Calculated properties

rev-vdW-DF2//r²SCAN+rVV10 run on SiHMe3 adsorbed on bare α-quartz SiO2(0001), closed by siloxane bridges, coverage 0.70 per nm², intact (remark: not checked against measurements) finished: adsorption energy (negative if bound) = -0.28 eV
LAK ΔSCF on r²SCAN geometries run on amorphous InGaZnO₄, O atom (neighbours Ga at 1.88 Å (which has 4 O), Zn at 1.94 Å (4 O), In at 2.09 Å (4 O), Zn at 2.44 Å (5 O); 3.27 Å from the defect) at interstitial H (charge -1; as H on metal; nearest metals In at 1.8 Å, In at 2.0 Å, Ga at 2.7 Å, Zn at 2.7 Å and Zn at 3.0 Å) (remark: not checked against measurements; a learned potential made the glass; usually not the lowest form at this charge; includes a lasting rearrangement of the glass; without the cell's charged background, about 0.2 eV higher per unit of positive charge) finished: oxygen 1s core-level binding energy minus its mean value in the film without defects = 0.22 eV